| Crystal | Symmetry | System | Method | Result | observed |
|---|---|---|---|---|---|
| hexagonal InAl₂P₃ | No. 182 | under biaxial strain of -1.2% in the (101̄0) plane | TM | DOS within ~0.4 eV of E_F 0.280 states/eV per atom; strain-induced change in total energy 2.254 meV atom⁻¹; average of the two in-plane principal stresses (tension taken as positive) -1.909 GPa | - |
| rhombohedral Sc₂Bi₂SrO₇ | No. 155 | - | DFT (r2SCAN) | atomic volume 18.7 Å³ per atom | - |
| AlB2-type MnB₂ | - | shear strain of +3.38% between the [0001] and [112̄0] directions | hybrid DFT (HSE06) | net magnetization 0.00 μ_B/atom | unstrained MnB2 (P6/mmm): saturation moment per atom 0.19 μB (per Mn atom, corrected for Mn3B4 impurity) |
| rhombohedral ThOHBr | No. 166 | - | r2SCAN+D4 | atomic volume 18.1 Å³ per atom | - |
| monoclinic Pt₂Hf₂Se₇Te | No. 6 | - | rVV10 | enthalpy of formation -0.72 eV/atom | - |
| tetragonal CuCdGe₂P₄ | No. 82 | - | DFT (r2SCAN) | density 4.516 g/cm³; mean nearest-neighbour distance 2.325 Å; cell length a 5.525 Å; c-axis lattice parameter 10.72 Å; average of the 4 shortest interatomic distances from the Cu site 2.278 Å | - |
| tetragonal ZnBeTe₂ | No. 115 | [110] axis strained uniaxially by +1.6% | DFT-PBEsol | atomic volume 25.1 Å³ per atom | - |
| tetragonal WOCl₄ | No. 79 | - | hybrid DFT (HSE06) | theoretical VBM–CBM gap 2.90 eV | - |